DFT results

* O4 Rb3 Rh2 [No. 63]: DFT-r2SCAN DOS effective mass m$_d$* of the conduction band 17 m_e, conduction band effective density of states N$_c$ at 300 K 1.8e+21 per cm³, gap to the next-higher conduction band in the same spin channel 0.02 eV, hole effective mass m$_p$* 8.5 m_e, m$_h$* (DOS) 16 m_e, effective density of states in the valence band at 300 K 1.6e+21 per cm³
* Mg4 O9 W2 [No. 15]: r²SCAN+U DOS effective mass m$_d$* of the conduction band 4.5 m_e, conduction band effective density of states N$_c$ at 300 K 2.4e+20 per cm³, gap to the next-higher conduction band in the same spin channel 0.00 eV, absolute energy difference between the majority- and minority-spin conduction band edges 0.40 eV, hole effective mass m$_p$* 5.2 m_e, m$_h$* (DOS) 5.0 m_e
* Br2 I4 Np1 Rb2 [No. 12]: r²SCAN+rVV10 DOS effective mass m$_d$* of the conduction band 4.7 m_e, conduction band effective density of states N$_c$ at 300 K 2.5e+20 per cm³, gap to the next-higher conduction band in the same spin channel 0.00 eV, absolute energy difference between the majority- and minority-spin conduction band edges 0.76 eV, hole effective mass m$_p$* 1.8 m_e, m$_h$* (DOS) 1.3 m_e
* Cu1 Mg30 Mn1 O32 [No. 123]: r²SCAN+U DOS effective mass m$_d$* of the conduction band 2.1 m_e, conduction band effective density of states N$_c$ at 300 K 7.6e+19 per cm³, gap to the next-higher conduction band in the same spin channel 3.64 eV, absolute energy difference between the majority- and minority-spin conduction band edges 3.05 eV, hole effective mass m$_p$* 36 m_e, m$_h$* (DOS) 6.7 m_e